First-principles data

Compound & System & Method & Remark & Vertical CTL (-2 → -1) referenced to the Ge VBM [eV] & Franck-Condon relaxation energy in charge state -1 after the vertical transition from -2 [eV] & Configuration-coordinate difference ΔQ between the -1 and -2 charge states [amu^½ Å] \\
\hline
an O vacancy near the interface of HfO2 on Ge(001) & 0.2 Å into the amorphous HfO2 from interface 2, the lower (001) face of Ge against HfO2, at a site bonded to 2 Ge + 1 Hf & HSE06 hybrid DFT & one site in one model; one charge is only metastable; this method missed its lab check; includes rebonding & 0.07 & 0.73 & 24.6 \\